Computed values

compound  space group  system  method  computed band gap [eV]  experiment
Na4BaAs2  R-3m  -  evGW@r²SCAN  1.60  -
SrGe2Br5Cl  Cm  -  DD-r²SCANH  4.09  -
SrMg2Bi2  I4/mmm  -  hybrid DFT (HSE06)  0.42  -
CaSnSe2  R-3m  using the SrSnSe2 cell parameters  mTASK  2.23  -
Sr2SnO2SeS  Cm  ε_biax = +1% in the (100) plane, all other strains zero  DFT (r2SCAN)  2.50  -
Cd4MgS5  I-4m2  -  hybrid DFT (HSE06)  2.47  -
Sr2YSbO6  C2/m  using the Sr2ScSbO6 cell parameters  GW (G0W0 from HSE06)  7.34  -
YFCl2  C2/c  -  DD-r²SCANH  7.81  -
ScRuNiSn  F-43m  -  WC  0.00  -
Pb2MgSe2Te  Immm  -  GW (G0W0 from r²SCAN)  0.76  -
Ag2In4Ni2BiSb3  C2  -  BEEF-vdW  0.00  -
HfTe2  P63mc  at 6 GPa  rev-vdW-DF2  0.00  -
Sr2Hf3O8  C2/m  at 4.5 GPa  DFT (r2SCAN)  4.87  -
La4SnGe3  Cm  ε_biax = -3% in the (010) plane  hybrid DFT (HSE06)  0.00  -
La5Si  Cmmm  -  DFT (r2SCAN)  0.00  -
rhombohedral graphite (C)  -  ε_biax = -2.4% in the (0001) plane  GFN1-xTB (tight binding)  0.00  unstrained C (diamond II, Fd-3m): band gap 5.47 eV